First-principles data

Compound  Symmetry  System  Theory  Remark  Result
CdAl2SnO6  R3  neutral Al vacancy (site 1 of 2), 40-atom cell  r²SCAN  -  average outward displacement of the defect's nearest neighbors 0.207 Å; largest displacement magnitude among host-lattice atoms 0.449 Å
SnSi7Ge8  Pmm2  Pb substituting for Si (site 4 of 5), 1 in 14  r²SCAN  -  lattice parameter a 4.000 Å; unit cell dimension b 7.998 Å; c lattice constant 11.32 Å; doped-site bond distance d_avg, averaged over the 4 nearest neighbours 2.640 Å; per-atom volume change ΔV/V0 2.358 %
Cd4SnS4Se  R3m  (11-20) surface, 3.9 Å film  r²SCAN  -  γ_surf 0.26 J m-2
V4ZnC2S  P-6m2  (11-20) surface, 4.5 Å film  N12  -  average DOS within approximately ±0.2 eV of the Fermi level 0.658 states/eV per atom
BaAgCuSb2  P4/nmm  neutral Sb vacancy (4-fold site), 30-atom supercell, elemental reference states  r²SCAN  -  E_f 0.83 eV
V5Pd7  C2/m  -  r²SCAN  -  separation of the closest pair of atoms 2.589 Å
In2Ga4P3Sb3  P3m1  neutral P vacancy (next to 1 Ga and 3 In), 48-atom supercell, elemental reference states  LDA  doubtful: it includes the strain energy of another functional's geometry  E_f 2.48 eV
HfTiInAl  P4mm  Zr-on-Hf substitution, substitution level 1/8  r²SCAN  -  substitution energy E_sub -0.25 eV
RuIrO4  I41md  -  r²SCAN  -  volume 10.5 Å^3/atom
Zr5Cu2Al  I4/mmm  (1 0 0) surface, 6.4 Å thick film  HSEsol  doubtful: it includes the strain energy of another functional's geometry  γ_surf 1.84 J m-2
Li3SbNi2O6  C2/m  neutral Ni vacancy, 36 atoms per supercell  r²SCAN  -  total magnetic moment per cell 8 μB; largest single-site spin moment (m_max) 1.636 μB
NbCoGe  Pnma  (001) surface, 3.5 Å film  r²SCAN  -  γ_surf 2.39 J m-2